Simulation summary

* ordered In1.5Al0.5S3 (space group Cm, monoclinic), +3.6% shear strain between [100] and [010]: r2SCAN+D3(BJ) (remark: doubtful: the cells may differ in a second way, such as a distortion that only some of them made, so their differences needn't come from the stated change) min. optical phonon freq. at Γ (imag. as negative) 20.76 cm-1
* WO3 (space group P-421m, tetragonal), +0.75% biaxial strain in the (001) plane: MACE-MPA-0 (machine-learned potential) (remark: doubtful) min. optical phonon freq. at Γ (imag. as negative) 18.93 cm-1
* ReVB2 (space group Amm2, orthorhombic): PET-OMat-S (machine-learned potential) min. optical phonon freq. at Γ (imag. as negative) 215.2 cm-1
* HBr phase III (space group Cmc21), at 1.5 GPa: PET-MAD-S 1.6+D3(BJ) (machine-learned potential) min. optical phonon freq. at Γ (imag. as negative) 61.40 cm-1
* In2GaAl3As6 (space group P-4m2, tetragonal): r2SCAN meta-GGA min. optical phonon freq. at Γ (imag. as negative) 47.71 cm-1, Tr(κ_L)/3 at 300 K 21.41 W/m·K, κ_ph(300 K) perpendicular to the c axis 25.36 W/m·K, κ_ph ∥ c at 300 K 13.51 W/m·K, isotropic average of the lattice thermal conductivity tensor at 300 K in the absence of isotopic disorder 21.53 W/m·K
* Pb2Cd2SSe3 (space group Pm, monoclinic): rev-vdW-DF2 min. optical phonon freq. at Γ (imag. as negative) 33.40 cm-1
* SeO2 (space group C2/c, monoclinic): PET-OMat-S+D3(BJ) (machine-learned potential) min. optical phonon freq. at Γ (imag. as negative) 98.03 cm-1
* MgGa2O4 (space group Cmcm, orthorhombic), on the lattice of MgAl2O4: r2SCAN meta-GGA min. optical phonon freq. at Γ (imag. as negative) 76.02 cm-1, average high-frequency dielectric constant 3.634, zero-frequency electronic refractive index (directional average) 1.906; vs experimental value: unstrained MgGa2O4 (spinel, Fd-3m): refractive index 2 (single crystal, at 300 nm, ellipsometry)